| crystal | symmetry | case | functional | result | observed |
|---|---|---|---|---|---|
| AgMgCl₃ | Cmcm | - | r2SCAN | density 3.81 g/cm³; energy above competing phases 39 meV/atom; cohesive energy 3.21 eV/atom | - |
| PtBiSb | P213 | - | r²SCAN, for the best-conducting or the mean polarisation | energy of the lowest plasmon for the best-conducting or the mean polarisation 16.51 eV | - |
| YNi2 | I4/mmm | - | PBE | net magnetic moment 0.00 μB per atom | - |
| FeCoAs | P6̄2m | - | r2SCAN | root-mean-square Fermi velocity 1.54 10⁵ m/s; excess of the majority spin's squared plasma frequency over the minority's 0.0 eV² | - |
| LiPrBr₂ | P6₃/mmc | - | PBEsol, fully quasi-harmonic | mean linear thermal expansion at 300 K in the full quasi-harmonic approximation by PBEsol 36.6 10⁻⁶/K | - |
| YCuCl | P3̄m1 | - | optB86b-vdW | density 4.53 g/cm³; energy above competing phases 50 meV/atom; states at Fermi level 0.55 per eV per atom | - |
| CaB₈O₆ | P3̄ | - | r2SCAN | density 2.21 g/cm³; energy above competing phases 342 meV/atom; cohesive energy 6.24 eV/atom | - |
| Hf₆Be₂₂B | Fm3̄m | - | r2SCAN | highest vibration at Γ, without the longitudinal shift 658 cm⁻¹; lowest optical vibration 28 cm⁻¹; root-mean-square frequency of the vibrations 439 cm⁻¹ | - |
| NaCdF3 | R3c | - | HSE06, on the structure from r²SCAN, of the electrons alone, at long wavelengths | refractive index in HSE06 1.449; birefringence in HSE06 0.003 | - |
| LuBeF₅ | Pnma | - | r2SCAN | density 3.77 g/cm³; cohesive energy 5.75 eV/atom | - |
| bismuth iridate pyrochlore | - | - | r2SCAN | net magnetic moment 0.00 μB per atom | - |
| Li₂V₈Au₃H₇ | I4̄m2 | - | r2SCAN | lowest optical vibration 37 cm⁻¹; highest vibration at Γ, without the longitudinal shift 1580 cm⁻¹; frequency of H in step with its own copies 1282 cm⁻¹ | - |
| HfW₂N | I4/mmm | wavelength: 633, thickness: 10 | r²SCAN, from the optical spectrum | plasma energy of the free electrons 3.78 eV | - |
| Ga6S7 | P3m1 | - | PBEsol | volume 21.5 Å³ per atom | - |
| RuSeS | P2₁3 | - | r2SCAN | volume 16.3 Å³ per atom | - |
| V₂CAs MAX phase | - | - | r2SCAN | phonon-limited resistivity at 300 K along the best direction in r2SCAN 22.08 μΩ cm; ratio of the highest to the lowest resistivity by direction in r2SCAN 1.58; phonon-limited resistivity at 77 K by Ziman's formula in r2SCAN 2.05 μΩ cm; rise of the phonon-limited resistivity with temperature at 300 K in r2SCAN 0.44 % per K; Drude lifetime of the electrons at 300 K in r2SCAN 10.0 fs; plasma energy in r2SCAN 4.10 eV | - |
| LuTeI | P3m1 | - | r2SCAN | electronic permittivity 5.86 | - |
| CaICl3 | P2/m | - | r²SCAN+rVV10 | volume 31.6 Å³ per atom | - |
| potassium metagermanate | Cmc2₁ | - | r2SCAN | volume 18.1 Å³ per atom | - |
| Cs2TeI6 | Fm-3m | - | r²SCAN+rVV10 | static dielectric constant 8.9 | - |
| MgH₃SCl₃ | Pm | - | time-dependent LDA | main peak of electron energy loss by TDDFT 20.6 eV | - |
| sodium calcium orthosilicate | P2₁3 | compare: mixture | PBEsol against the same mixture | energy in PBEsol above the mixture of its competing phases 63 meV per atom | - |
| YZn₄Al₄P₈ | P3̄m1 | - | r²SCAN, at 300 K with vibrations | volume at 300 K with vibrations by r2SCAN 20.06 Å³ per atom | - |
| Ti₂Al | I4/mmm | - | r²SCAN, from the Fermi surface | mean plasma frequency 3.63 eV | - |
| aluminium nitride | F4̄3m | - | r2SCAN | density 3.26 g/cm³; energy above competing phases 24 meV/atom; cohesive energy 5.80 eV/atom | AlN (P63mc): cohesive energy 263.6 kcal/mol; AlN (wurtzite, P63mc): density 3.26 g/cm³ (300 K) |
| sodium hexafluorostannate(IV) | P4₂/mnm | - | r²SCAN+rVV10 | formation energy -2.97 eV per atom | - |
| Zn(OH)I | Cc | - | r²SCAN+rVV10 | largest coupling of a longitudinal thickness vibration 1.7 %; largest longitudinal piezoelectric strain coefficient 6.4 pC/N; largest longitudinal piezoelectric stress coefficient 0.19 C/m²; largest transverse coefficient e31,f of a clamped film 0.11 C/m²; largest longitudinal piezoelectric voltage coefficient 144.7 mV m/N; largest harvesting figure e31,f²/ε 0.3 GPa | - |
| BaAu₂Bi₂ | P4/nmm | - | r²SCAN+rVV10 | share of sunlight that a flat surface absorbs 45 % | - |
| ZrNb₆ | I4/mmm | - | PBEsol | logarithmic mean energy of the phonons that couple 11.5 meV; London penetration depth without defects 49 nm; coherence length without defects 9 nm; spread of the superconducting gap over the Fermi surface 19 %; product of λ and the phonons' mean square energy 378 meV² | - |
| Li₃AsSe₄ | I4̄2m | - | r2SCAN | largest coupling of a longitudinal thickness vibration 0.4 %; largest longitudinal piezoelectric strain coefficient 4.1 pC/N; largest longitudinal piezoelectric stress coefficient 0.12 C/m²; largest transverse coefficient e31,f of a clamped film 0.17 C/m²; largest longitudinal piezoelectric voltage coefficient 59.8 mV m/N; largest harvesting figure e31,f²/ε 0.4 GPa | - |
| RbPb₄CuTe₅ | I4̄ | - | HSE06 | computed least direct gap 1.67 eV | - |
| OsBe₄Si | F4̄3m | - | r2SCAN | density 7.82 g/cm³; energy above competing phases -56 meV/atom; cohesive energy 5.02 eV/atom; states at Fermi level 0.00 per eV per atom | - |